First-principles data

SbAsN2, 2D form by LAK -> EA 2.75 eV
rhombohedral CsGeCl3 (space group R3m), -1.5% biaxial strain in the (0001) plane by GGA-PBE -> lowest zone-center optical phonon frequency (negative if imaginary) 26.96 cm^-1
wurtzite GaSb (space group P63mc), -1% biaxial strain in the (10-10) plane by PET-OMat-S (machine-learned potential) -> energy relative to the unstrained structure 1.825 meV atom⁻¹, average in-plane stress (tensile positive) -0.981 GPa
Zr2GeSiO8 (space group I-4, #82), -3.6% [001] uniaxial strain by GGA-PBEsol -> energy relative to the unstrained structure 12.18 meV atom⁻¹, uniaxial stress (+ tensile, − compressive) -10.72 GPa
Au8O3S (space group P-42m, #111) by GGA-PBEsol -> directional harmonic mean hole mass ⟨1/mh*⟩⁻¹ 0.249 m_0
ordered AlP0.75As0.25 (space group R3m, #160) by r2SCAN+D3(BJ) -> formation energy per atom -0.69 eV per atom
Sb2TaVO8 (space group P-1, #2) by PBE+U -> magnetic moment per atom 0.00 μ_B/atom
In2GaAlN4 (space group P3m1, #156), P3m1-ordered, unlike-pair fraction 40% by PET-OMAD-S (machine-learned potential) -> relative energy taking the P3m1 atomic ordering with 20% unlike-species pairs as zero 2.459 meV atom⁻¹